{"formula": "cubic TaCoCu4", "sg": "F-43m, No. 216", "xc": "PBEsol+DMFT", "calculated bandgap energy [eV]": 0.00}